Within r²SCAN+rVV10, tantalum tetratelluride in P4/ncc, #130 (300 K) is found to have a percentage ratio of third-order to harmonic forces under classical thermal sampling of 16, a percentage contribution of four-phonon processes to the scattering of heat-carrying phonons of 3 and a tunnelling contribution as a percentage of thermal conductivity of 6. Within r²SCAN+SOC, electrons in GeTe2 in I-42d (remark: The undoped crystal's own electrons and holes change the coefficient by 10 μV/K or more up to 10¹⁹ per cm³ at 600 K and up to 10¹⁹ at 900 K, and the second set's often at heavier doping and lower temperature too. Those values hang on the gap, and on giving electrons and holes the same relaxation time. r2SCAN usually makes a gap too narrow. HSE06 gives these bands a gap of 0.61 eV) is found to have a thermoelectric power (TEP) at room temperature with doping of 1e+18 per cubic centimetre of -432 μV K⁻¹, a thermoelectric power (TEP) at room temperature with doping of 1e+19 per cubic centimetre of -246 μV K⁻¹, a thermoelectric power (TEP) at room temperature with doping of 1e+20 per cubic centimetre of -87 μV K⁻¹ and a thermoelectric power (TEP) at room temperature with doping of 1e+21 per cubic centimetre of -23 μV K⁻¹. Within r²SCAN, ordered Mg0.25Cd0.75Te in P-43m, #215 is found to have a Fröhlich α for holes of 0.90 and an electron Fröhlich coupling constant of 0.39. Within r²SCAN+U, CoLa3O6 in Cmc2_1, #36 is found to have an average second-order on-site IFC of La atoms of 194 N/m, an average second-order on-site IFC of Co atoms of 299 N/m and an average second-order on-site IFC of O atoms of 138 N/m. Within r²SCAN, AlLiB14 in Imma, #74 is found to have an upper limit of the phonon spectrum of 1078 1/cm, a DOS-weighted average phonon frequency ωav of 652 1/cm, a Debye temperature from the mean phonon frequency of 1251 K, a maximum phonon gap of 8 1/cm, a zero-point energy of 121.3 meV/atom and a constant-volume specific heat (Cv, 298 K) of 1.04 J/g·K. Within r²SCAN, BiTaO4 in Pnna is found to have a highest longitudinal-optic (LO) polar mode frequency of 766 1/cm. Within r²SCAN+U, VTiLa2O6 in P2_1/c, #14 is found to have a first-neighbor distance r(Ti–O) of 1.97 Å, a first-neighbor distance r(V–O) of 2.09 Å and a first-neighbor distance r(La–O) of 2.41 Å. Within r²SCAN, Tb4Na5Si4O16F in I-4, #82 (remark: signs depend on the cell's orientation) is found to have a piezoelectric constant e14 of -0.06 C m⁻², a piezoelectric constant e15 of -0.01 C m⁻², a piezoelectric constant e31 of -0.26 C m⁻² and a piezoelectric constant e36 of -0.17 C m⁻². Within r²SCAN, AgCuCdSiS4 in I-4 (at 300 K) is found to have a phonon thermal conductivity (κph) of 1.7 W/(m K), a κ_lat without phonon-isotope scattering of 1.7 W/(m K), a polycrystalline lattice thermal conductivity (100 nm grain size) of 1.0 W/(m K), a phonon thermal diffusivity of 0.92 mm²/s, an isochoric heat capacity per unit volume of 1.79 MJ/(m³ K) and a heat-capacity-weighted anharmonic phonon linewidth as a percentage of frequency of 4.1. Within r²SCAN and r²SCAN+rVV10, Nb3SBr7 in P3m1, #156 (remark: signs depend on the cell's orientation) is found to have a r33^el of 25.3 pm/V, a r51^el of -2.16 pm/V, a r13^el of -1.52 pm/V and a r22^el of 0.09 pm/V. Within HSE06+SOC, electrons as charge carriers in GaNaGe2O6 pyroxene is found to have a thermoelectric power (TEP) at room temperature with doping of 1e+18 per cubic centimetre of -356 μV K⁻¹, a thermoelectric power (TEP) at room temperature with doping of 1e+19 per cubic centimetre of -170 μV K⁻¹ and a thermoelectric power (TEP) at room temperature with doping of 1e+20 per cubic centimetre of -48 μV K⁻¹. Free holes in CdNa2Cl4 in Pbam, #55 was studied in HSE06+SOC, where its maximum power factor divided by relaxation time at room temperature equals 22 ×10¹⁰ W/(m K² s), its maximum power factor divided by relaxation time at 600 K equals 29 ×10¹⁰ W/(m K² s) and its maximum power factor divided by relaxation time at 900 K equals 30 ×10¹⁰ W/(m K² s).